Calculated properties

crystal  symmetry  system  functional  remark  result
half-Heusler NbCoSb  F-43m, #216  substitutional tin on the antimony site (Sn_Sb), substitution level 1/8  DFT (PBEsol)  -  mean density of states in a window of roughly ±0.4 eV centred on E_F 1.246 states/eV per atom
In3NAsSb  P3m1, #156  -  r2SCAN meta-GGA  -  mean density of states in a window of roughly ±0.4 eV centred on E_F 0.150 states/eV per atom
TiMoCoAl5  P4/mmm, #123  substitutional scandium on the molybdenum site (Sc_Mo), substitution level 1/4  DFT (PBE)  doubtful  mean density of states in a window of roughly ±0.4 eV centred on E_F 0.644 states/eV per atom; spin polarization around the Fermi energy 6.41 %; total spin moment per cell 1.512 Bohr magnetons; largest single-site spin moment (m_max) 1.052 Bohr magnetons
hexagonal FeGe  P6/mmm, #191  neutral germanium self-interstitial (Ge_i), 36-atom supercell  DFT (PBE)  -  mean density of states in a window of roughly ±0.4 eV centred on E_F 0.793 states/eV per atom; spin polarization around the Fermi energy -44.59 %; largest single-site spin moment (m_max) 1.636 Bohr magnetons
WTaS4  P-6m2  -  DFT-LDA  -  mean density of states in a window of roughly ±0.4 eV centred on E_F 0.337 states/eV per atom
SrBaNb2O6  P4/mmm, #123  -  r2SCAN meta-GGA  -  mean density of states in a window of roughly ±0.4 eV centred on E_F 0.234 states/eV per atom
ZrCuSi2  P4/nmm, #129  -  r2SCAN meta-GGA  -  mean density of states in a window of roughly ±0.4 eV centred on E_F 0.366 states/eV per atom
TaNbRu2  P4/mmm, #123  (001) biaxial strain, ε_∥ = -0.8%  vdW-DF-C09  -  mean density of states in a window of roughly ±0.4 eV centred on E_F 0.817 states/eV per atom
CuAl3  P-3m1  Ga substituting for Al (next to 9 Al and 3 Cu), 1 in 27  DFT (PBEsol)  -  mean density of states in a window of roughly ±0.4 eV centred on E_F 0.316 states/eV per atom
ScNi2Si2  I4/mmm, #139  neutral nickel-site vacancy (V_Ni), 25-atom supercell  DFT-LDA  doubtful: the average over energy may be far from the value at the Fermi level itself, and can even change the other way  mean density of states in a window of roughly ±0.4 eV centred on E_F 0.619 states/eV per atom
PtMo3Te8  Pmm2, #25  -  DFT (PBE)  -  mean density of states in a window of roughly ±0.4 eV centred on E_F 0.391 states/eV per atom
B1 AlAs  -  -  r2SCAN meta-GGA  doubtful  mean density of states in a window of roughly ±0.4 eV centred on E_F 0.285 states/eV per atom
TaMoS2Se2  P-6m2, #187  neutral selenium-on-molybdenum antisite (Se_Mo), 24-atom supercell  DFT (PBE)  -  mean density of states in a window of roughly ±0.4 eV centred on E_F 0.514 states/eV per atom
Fe4N  Pm-3m, #221  substitutional oxygen on the nitrogen site (O_N), 25% O substitution  DFT (PBEsol)  -  mean density of states in a window of roughly ±0.4 eV centred on E_F 1.032 states/eV per atom; total spin moment per cell 38.48 Bohr magnetons; largest single-site spin moment (m_max) 2.896 Bohr magnetons
Ta2AsP  Imm2, #44  -  revTPSS  doubtful: the average over energy may be far from the value at the Fermi level itself, and can even change the other way  mean density of states in a window of roughly ±0.4 eV centred on E_F 0.198 states/eV per atom
AgCuAs2S2  Pmn21, #31  -  DFT (PBEsol)  -  mean density of states in a window of roughly ±0.4 eV centred on E_F 0.099 states/eV per atom
TaWMoN3  P3m1, #156  neutral tantalum-site vacancy (V_Ta), 24-atom supercell  DFT (PBEsol)  -  mean density of states in a window of roughly ±0.4 eV centred on E_F 0.356 states/eV per atom
Mg2Hg  Pnma, #62  neutral magnesium-site vacancy (V_Mg) (site 1 of 2), 24-atom supercell  DFT (PBE)  -  mean density of states in a window of roughly ±0.4 eV centred on E_F 0.321 states/eV per atom
Ta3Se5S  -  sheet  DFT (PBE)  doubtful  mean density of states in a window of roughly ±0.4 eV centred on E_F 0.467 states/eV per atom
Fe3AlH  Pm-3m, #221  substitutional cadmium on the aluminum site (Cd_Al), 14.3% Cd substitution  DFT (PBEsol)  -  mean density of states in a window of roughly ±0.4 eV centred on E_F 0.710 states/eV per atom; spin polarization around the Fermi energy -64.64 %; total spin moment per cell 43.79 Bohr magnetons; largest single-site spin moment (m_max) 2.112 Bohr magnetons
AuTl2  I4/mcm, #140  neutral carbon interstitial defect (C_i), 24-atom supercell  DFT (PBEsol)  -  mean density of states in a window of roughly ±0.4 eV centred on E_F 0.395 states/eV per atom
PtPdNi2SiGe3  Pm, #6  -  DFT (PBE)  -  mean density of states in a window of roughly ±0.4 eV centred on E_F 0.339 states/eV per atom
Pt4S3Se5  P3m1, #156  substitutional niobium on the platinum site (Nb_Pt) (site 4 of 4), substitution level 1/12  rev-vdW-DF2  -  mean density of states in a window of roughly ±0.4 eV centred on E_F 0.241 states/eV per atom
Sr2MgReO6  Fm-3m  -  r2SCAN meta-GGA  doubtful  mean density of states in a window of roughly ±0.4 eV centred on E_F 0.276 states/eV per atom; spin polarization around the Fermi energy 89.46 %
TaMo3Se8  Cm  -  vdW-DF-C09  -  mean density of states in a window of roughly ±0.4 eV centred on E_F 0.348 states/eV per atom
WMoC2  P-3m1, #164  -  optB88-vdW  -  mean density of states in a window of roughly ±0.4 eV centred on E_F 0.310 states/eV per atom
Cu3Au-type ScPt3  -  substitutional yttrium on the scandium site (Y_Sc), substitution level 1/8  r2SCAN meta-GGA  doubtful  mean density of states in a window of roughly ±0.4 eV centred on E_F 0.603 states/eV per atom
InSb  Cmcm, #63  -  DFT (PBE)  -  mean density of states in a window of roughly ±0.4 eV centred on E_F 0.409 states/eV per atom
Fe5ZnO8  F-43m, #216  -  DFT (PBEsol)  not the ground state  mean density of states in a window of roughly ±0.4 eV centred on E_F 0.751 states/eV per atom; spin polarization around the Fermi energy -94.46 %; largest single-site spin moment (m_max) 3.365 Bohr magnetons
NbWSe4  P-6m2, #187  -  rev-vdW-DF2  -  mean density of states in a window of roughly ±0.4 eV centred on E_F 0.395 states/eV per atom
C15 YIr2  -  neutral yttrium-site vacancy (V_Y), 24-atom supercell  r2SCAN meta-GGA  doubtful: the average over energy may be far from the value at the Fermi level itself, and can even change the other way  mean density of states in a window of roughly ±0.4 eV centred on E_F 0.721 states/eV per atom
Hf2Zr3N5  C2/m, #12  -  DFT-LDA  -  mean density of states in a window of roughly ±0.4 eV centred on E_F 0.321 states/eV per atom